* NaH in Fm-3m, -2.25% (001) biaxial strain: PET-OMAD-S (machine-learned potential) energy relative to the unstrained cell 2.313 meV/atom, mean in-plane stress, positive in tension -1.248 GPa
* FeMoPBi in Pm: DFT-PBE mean distance from the Bi site to its first shell of neighbours 2.962 Å